{"compound": "GaAlP2", "space_group": "P-4m2", "system": "-2.4% biaxial strain in the (100) plane, other dimensions held", "method": "r2SCAN+D3(BJ)", "electron effective mass m* [m_0]": 0.39}
{"compound": "ZrSnS4", "space_group": "P-3m1, No. 164", "method": "rev-vdW-DF2", "electron effective mass m* [m_0]": 0.48}
{"compound": "CdZnTe2", "space_group": "Cm", "system": "+3% biaxial strain in the (001) plane, other dimensions held", "method": "PBEsol", "electron effective mass m* [m_0]": 0.06}
{"compound": "Sc5AlN6", "space_group": "P-6m2", "method": "PBEsol", "electron effective mass m* [m_0]": 0.42}
{"compound": "SnBi4Te7", "space_group": "P-3m1", "method": "vdW-DF-C09", "electron effective mass m* [m_0]": 0.11}
{"compound": "ordered Sn0.25Si0.75C", "space_group": "Amm2, No. 38", "method": "PBE", "electron effective mass m* [m_0]": 0.30}
{"compound": "MgIn2H8", "space_group": "P-3m1, No. 164", "method": "rev-vdW-DF2", "electron effective mass m* [m_0]": 0.59}
{"compound": "BaSrZr2O6", "space_group": "Imm2, No. 44", "method": "PBE", "electron effective mass m* [m_0]": 0.67}
{"compound": "ordered Ga0.75Al0.25N", "space_group": "Pm, No. 6", "system": "(001) biaxial strain, ε = -0.75%", "method": "PBE", "electron effective mass m* [m_0]": 0.20}
{"compound": "Si2GeO6", "space_group": "C222, No. 21", "system": "(001) biaxial strain, ε = -1.6%", "method": "PBE", "electron effective mass m* [m_0]": 0.54}
{"compound": "cubic perovskite yttrium monoaluminate", "space_group": "Pm-3m, No. 221", "method": "LAK", "electron effective mass m* [m_0]": 0.48}
{"compound": "AgAlTe2", "space_group": "I-42d", "method": "PBE", "electron effective mass m* [m_0]": 0.10}
{"compound": "K2LuAuI6", "space_group": "Fm-3m, No. 225", "method": "PBEsol", "electron effective mass m* [m_0]": 0.17}
{"compound": "BaCaTi2O6", "space_group": "Cmcm", "method": "LAK", "remark": "doubtful", "electron effective mass m* [m_0]": 0.71}
{"compound": "CdMnS2", "space_group": "Cm", "system": "+2.4% uniaxial strain along [100]", "method": "PBE+U", "electron effective mass m* [m_0]": 0.20}
{"compound": "YAlN2", "space_group": "P3m1, No. 156", "method": "PBEsol", "electron effective mass m* [m_0]": 0.25}
{"compound": "InGa3Al2N6", "space_group": "Cm, No. 8", "system": "(001) biaxial strain, ε = -1%", "method": "mBJ", "electron effective mass m* [m_0]": 0.28}
{"compound": "cubic strontium tin oxide", "method": "PBE", "electron effective mass m* [m_0]": 0.18}
{"compound": "BP", "space_group": "R-3m", "experiment": "BP (zincblende, F-43m): electron mass = 0.67 m_e (300 K)", "method": "PBE", "electron effective mass m* [m_0]": 0.35}
{"compound": "GaAl3AsSb3", "space_group": "Cm", "method": "PBE+D3(BJ)", "electron effective mass m* [m_0]": 0.06}
{"compound": "rock-salt silver monochloride", "space_group": "Fm-3m, No. 225", "experiment": "electron mass = 0.43 m_e (polaron mass, cyclotron resonance)", "method": "TASK", "electron effective mass m* [m_0]": 0.30}
{"compound": "ScGa2AlN4", "space_group": "P4mm", "method": "PBE", "remark": "doubtful", "electron effective mass m* [m_0]": 0.27}
{"compound": "Na2AgCuO4", "space_group": "Amm2, No. 38", "method": "PBE", "electron effective mass m* [m_0]": 0.96}
{"compound": "Sr2HfSnO6", "space_group": "P4/mmm, No. 123", "system": "external pressure of 6 GPa", "method": "PBE", "electron effective mass m* [m_0]": 0.31}